Calculated properties

the 180° domain wall on (10-10) in R3c LiTaO3 (the X wall, at +2% biaxial strain across the polar axis) was studied in HSE06 on r2SCAN+rVV10 geometries (remark: not checked against measurements; the cell's two walls differ), where its barrier for the whole wall to move one step equals 7.7 mJ/m².